reaction Al(CH3CH(CH2)CH3)2(acac)* → Al(CH3CH(CH2)CH3)(acac)* + CH3CH(CH2)CH3* on Al-terminated θ-CuAl2(001), acac: acetylacetonate by rev-vdW-DF2 (remark: this method missed its lab check; the saddle has no imaginary mode on a rigid slab) → activation energy from the adsorbed reactant 0.66 eV, energy of the activated complex relative to the reactant in the gas phase -1.39 eV
the reaction CH3CH2CH2* → CH3CHCH2* + H* on Ru/Si-terminated CsCl-type RuSi(110) by rev-vdW-DF2 (remark: this method missed its lab check) → activation energy from the adsorbed reactant 0.73 eV
elementary step PF3* → PF2* + F* on Si-terminated MoSi2(10-11) (hexagonal phase) by rev-vdW-DF2 (remark: this method missed its lab check) → activation energy from the adsorbed reactant 0.40 eV, energy of the activated complex relative to the reactant in the gas phase -0.67 eV
reaction Ru(PhEt)(chd)* → Ru(cyclo[CH2CHCHCHCHCH])(PhEt)* + H* on Ru(0001) precovered with 3.8 NH per nm², 1.59 nm² cell, PhEt: ethylbenzene, chd: 1,3-cyclohexadiene by RPBE//rev-vdW-DF2 (remark: the reactant is unbound in this method, so this means little) → activation energy from the adsorbed reactant 0.60 eV
the reaction RhCp(CO)2* → Rh(CO)2* + (Cp)* on Rh(111) precovered with 10.2 O per nm², 1.57 nm² cell by rev-vdW-DF2 (remark: this method missed its lab check on clean surfaces' barriers; the barrier may be far too high, as the path may not begin at the reactant's lowest pose; DFT didn't follow the whole path) → activation energy from the adsorbed reactant 2.61 eV, energy of the activated complex relative to the reactant in the gas phase 0.33 eV
H elimination from adsorbed cyclo[CH2CH2CH2CHCH] to adsorbed cyclo[CH2CH2CHCHCH] plus adsorbed H on the Al-terminated Al3Ta(110) surface by RPBE//rev-vdW-DF2 (remark: the reactant is unbound in this method, so this means little) → activation energy from the adsorbed reactant 1.27 eV
reaction MoH2Cp2* → MoHCp2* + H* on Mo(110) precovered with 11.4 H per nm², supercell area of 1.75 nm² by rev-vdW-DF2 (remark: this method missed its lab check on clean surfaces' barriers; an adsorbed state may be short-lived) → activation energy from the adsorbed reactant 0.38 eV
the reaction CH3NHCCH2* → CH2CNHCH2* + H* on Co/Si-terminated CoSi(100) by rev-vdW-DF2 (remark: this method missed its lab check) → activation energy from the adsorbed reactant 0.94 eV
the reaction C2H6* → C2H5* + H* on Si-terminated NbSi2(10-12) by rev-vdW-DF2 (remark: this method missed its lab check) → activation energy from the adsorbed reactant 1.09 eV, energy of the activated complex relative to the reactant in the gas phase 0.86 eV
loss of one H atom from adsorbed CH3 to the Ni(111) surface, leaving CH2* and H* by optB88-vdW//rev-vdW-DF2 (remark: the same calculation in rev-vdW-DF2 missed its lab check) → activation energy from the adsorbed reactant 0.69 eV
H elimination from adsorbed cyclo[CH(CH2CH3)CH2CH2CH2CH2] to adsorbed cyclo[C(CH2CH3)CH2CH2CH2CH2] plus adsorbed H on the Al-terminated RuAl(100) surface by RPBE//rev-vdW-DF2 (remark: the reactant is unbound in this method, so this means little) → activation energy from the adsorbed reactant 1.94 eV
bond-breaking step that turns adsorbed CH2CHCHCH into adsorbed CHCHCHCH plus hydrogen adatom on N/Ti-terminated TiN(100) by rev-vdW-DF2 (remark: this method missed its lab check) → activation energy from the adsorbed reactant 1.41 eV
CH3NH2* decomposition to CH3* and NH2* over the Si-terminated (210) facet of TiSi (lattice parameters ordered b < c < a) by optB88-vdW//rev-vdW-DF2 (remark: the same calculation in rev-vdW-DF2 missed its lab check) → activation energy from the adsorbed reactant 2.13 eV, energy of the activated complex relative to the reactant in the gas phase 0.73 eV
the reaction SiI2(CH3)2* → SiI(CH3)2* + I* on Cu(111) by RPBE//rev-vdW-DF2 (remark: the reactant is unbound in this method, so this means little) → activation energy from the adsorbed reactant 0.66 eV
SiCl2CH3* → CH3* + SiCl2* on Si-terminated PtSi(011) (b < a < c) by rev-vdW-DF2 (remark: this method missed its lab check) → activation energy from the adsorbed reactant 1.35 eV
reaction Co(NO)* → Co* + NO* on Si-terminated CoSi2(111) precovered with 2.7 Co per nm², supercell area of 1.12 nm² by r2SCAN+rVV10//rev-vdW-DF2 (remark: the same calculation in rev-vdW-DF2 missed its lab check on clean surfaces' barriers; may include the slab's own magnetism; the program warned about an electronic state) → activation energy from the adsorbed reactant 1.68 eV, reverse activation barrier from the separately adsorbed products 1.71 eV